{"compound": "Ru (ruthenium)", "space_group": "P6_3/mmc", "system": "interstitial-interstitial H–N complex, 96-site cell, pair separation 4.26 Å, no common host neighbours, H with 6 and N with 6 Ru neighbours", "method": "DFT-r2SCAN", "change in relaxation volume upon pair formation [Å³]": -0.1, "maximum host-atom displacement [Å]": 0.12, "Bader charge on H [e]": -0.20, "minimum H-Ru distance [Å]": 1.92, "Bader charge on N [e]": -1.09, "minimum N-Ru distance [Å]": 2.01}